DFT results

PET-OMat-S (machine-learned potential) gives the Ru-Pt-Ag-Al compound Ru₂PtAgAl₆ in Amm2, no. 38 a formation energy of -0.57 eV/atom. DFT (r2SCAN) gives ZrNbMo₂Cr₄C₄ in I4mm, no. 107 (7.5 GPa) a lattice constant a of 4.375 Å, a lattice constant c of 14.05 Å, a density of 7.806 g/cm³, a mean distance to the nearest neighbour of 1.997 Å, a shortest distance from Zr to its first shell of neighbours of 2.188 Å and a longest distance from Zr to its first shell of neighbours of 2.216 Å.